Computed values

Compound, Symmetry, Functional, E_f [eV per atom]
Rb4MgBr6, R-3c, r2SCAN+rVV10, -1.9
AlCrAsO6, P-31c, r2SCAN+U, -2.1
Ba2Au4ZnGa3, P-4m2, r²SCAN, -0.6
Sc4TiIn5, P4/mmm, r²SCAN, -0.5
CsRbZrCl6, P-31c, r2SCAN+rVV10, -2.3
Rb2Cd2TeSe2, C2/m, r2SCAN+rVV10, -0.9
manganese aluminum germanide (MnAlGe), Cm, r²SCAN, -0.1
Li2PbNpO6, R3, r²SCAN, -2.2
ZrTiZn4, F-43m, r²SCAN, -0.3
KMg2MoF8, C2/m, r2SCAN+U, -3.3
RuZnSn4, I4/mcm, r²SCAN, -0.1
CrB6H16, P-1, r2SCAN+rVV10, 0.0